LiAgO2 (space group C2/c) / HSEsol+SOC / lowest optical phonon frequency at Γ (imaginary shown as negative): 108.2 cm-1
orthorhombic Ti$_3$O (space group Cmcm, #63) / HSE06 / lowest optical phonon frequency at Γ (imaginary shown as negative): 100.2 cm-1